Computed values

[GW (G₀W₀@HSE06)] CuAg2AsSe4 in I-4: theoretical least direct gap = 0.62 eV